DFT results

cubic Sc2O3 in Ia-3, vacancy of Sc, charge -3, on the Sc site with 6 O at 2.12 Å by DFT (r2SCAN) (remark: such values missed their lab check, which had only other elements) => initial-state Sc 2p core-level shift (CLS) in binding energy vs. pristine bulk, mean over 6 atoms 3.2 Å from the defect centre -0.97 eV, initial-state Sc 2p core-level shift (CLS) in binding energy vs. pristine bulk, mean over 4 atoms 3.7 Å from the defect centre -0.82 eV